According to a dielectric-dependent hybrid + SOC, the KxAg1−xTaO3 (x = 0.5)/Sr0.5Ca0.5Sn0.25Ti0.75O3 heterojunction (substrate: K0.5Ag0.5TaO3(001)) (remark: this method failed a lab check: barrier for electrons) has an electron barrier from the first layer into the second of 0.0742 eV.

At the a dielectric-dependent hybrid + SOC level, the PbHfxTi1−xO3 (x = 0.75)/BaxSr1−xTiO3 (x = 0.5) heterojunction (substrate: PbZr0.5Ti0.5O3(001)) (remark: this method failed a lab check: barrier for electrons) shows an electron barrier from the first layer into the second of -0.517 eV.

At the HSE06 + SOC level, Hg0.4375Cd0.5625Se0.375Te0.625/InP0.125Sb0.875 on Cd0.4375Mg0.5625Te(110) (remark: a layer has next to no gap; this method failed a lab check: barrier for electrons) shows an electron barrier from the first layer into the second of 0.174 eV.

According to HSE06 + SOC, GaSb/Cd0.625Mg0.375S0.125Se0.875 on InAs(110) (remark: this method failed a lab check: barrier for electrons) has an electron barrier from the first layer into the second of -0.402 eV.

According to a dielectric-dependent hybrid + SOC, the KxNa1−xNbO3 (x = 0.5)/LaxY1−xLuO3 (x = 0.5) heterojunction (substrate: SrSnO3(001)) (remark: this method failed a lab check: barrier for electrons) has an electron barrier from the first layer into the second of 3.79 eV.

According to HSE06 + SOC, the InxGa1−xAs (x = 0.125)/Al0.375Ga0.625As0.75Sb0.25 heterojunction (substrate: GaAs(001)) has an electron barrier from the first layer into the second of 0.486 eV, a hole barrier from the first layer into the second of -0.163 eV, a calculated first layer's gap of 1.09 eV and a calculated second layer's gap of 1.41 eV.

At the a dielectric-dependent hybrid + SOC level, the β-Ga2O3/β-AlInxGa1−xO3 (x = 0.25) heterojunction (substrate: β-AlIn0.25Ga0.75O3(001)) shows an electron barrier from the first layer into the second of 0.517 eV, a calculated first layer's gap of 5.10 eV and a calculated second layer's gap of 5.75 eV.

At the HSE06 + SOC level, the ZnxCd1−xSe (x = 0.875)/ZnSe1−xTex (x = 0.3125) heterojunction (substrate: Zn0.875Cd0.125Se(001)) shows an electron barrier from the first layer into the second of 0.229 eV, a hole barrier from the first layer into the second of -0.516 eV, a calculated first layer's gap of 2.14 eV and a calculated second layer's gap of 1.85 eV.

According to a dielectric-dependent hybrid + SOC, Sr0.5Pb0.5HfO3/KTa0.75Nb0.25O3 on NdScO3(001) (remark: this method failed a lab check: barrier for electrons) has an electron barrier from the first layer into the second of -1.67 eV.

According to HSE06 + SOC, the ZnxCd1−xSe (x = 0.0625)/Hg0.25Cd0.3125Mg0.4375Se heterojunction (substrate: Zn0.125Cd0.875Se(001)) has an electron barrier from the first layer into the second of 0.112 eV, a hole barrier from the first layer into the second of 0.177 eV, a calculated first layer's gap of 1.41 eV and a calculated second layer's gap of 1.70 eV.

According to HSE06 + SOC, the In0.1875Al0.625Ga0.1875As/GaAs1−xPx (x = 0.0625) heterojunction (substrate: GaAs(001)) has an electron barrier from the first layer into the second of -0.213 eV, a hole barrier from the first layer into the second of -0.264 eV, a calculated first layer's gap of 1.83 eV and a calculated second layer's gap of 1.35 eV.

At the HSE06 + SOC level, Al0.25Ga0.75As0.875Sb0.125/In0.3125Al0.6875As on GaAs(001) shows an electron barrier from the first layer into the second of -0.0143 eV, a hole barrier from the first layer into the second of 0.345 eV, a calculated first layer's gap of 1.42 eV and a calculated second layer's gap of 1.75 eV.